1. ordered Mg0.5Zn0.5O in R-3m, -2.4% biaxial strain in the (0001) plane: PET-OMAD-S (machine-learned potential) energy relative to the unstrained structure 13.50 meV/atom, average in-plane stress (σ_xx + σ_yy)/2 (tensile > 0) -9.621 GPa
2. ordered Ga0.25Al0.75N in R-3m, +1.5% biaxial strain in the (11-20) plane: MACE-MPA-0 (machine-learned potential) energy relative to the unstrained structure 6.610 meV/atom, average in-plane stress (σ_xx + σ_yy)/2 (tensile > 0) 7.928 GPa
3. ScTaO4 in I-4m2, +3% uniaxial strain along [100]: PET-OMat-S (machine-learned potential) energy relative to the unstrained structure 10.51 meV/atom, uniaxial stress (tension positive) 8.325 GPa
4. TiO2(B) in C2/m, +2.4% biaxial strain in the (001) plane: Buckingham (force field) energy relative to the unstrained structure 15.17 meV/atom, average in-plane stress (σ_xx + σ_yy)/2 (tensile > 0) 8.030 GPa